GGA-PBEsol predicts that hexagonal AlB2N3 in P6_3mc ((0001)-plane biaxial strain: -0.5%) has a total energy per atom referenced to zero strain of 0.890 meV per atom and a mean in-plane stress (negative in compression) of -3.534 GPa.

PET-OMat-S (machine-learned potential) predicts that Ba4Pd4Te3Se in Imm2 (+3% biaxial strain in the (010) plane, other dimensions held) has a total energy per atom referenced to zero strain of 21.77 meV per atom and a mean in-plane stress (negative in compression) of 3.684 GPa.

PET-OMat-S (machine-learned potential) gives B2 PdMn (+2% (110) biaxial strain, out-of-plane dimension fixed) (remark: not the ground state) a total energy per atom referenced to zero strain of 10.26 meV per atom and a mean in-plane stress (negative in compression) of 5.218 GPa.

HSE gives Sn3Si7 in I-4m2 (+1.5% uniaxial strain along [110]) a total energy per atom referenced to zero strain of 1.612 meV per atom and a σ (uniaxial, tension positive) of 1.475 GPa.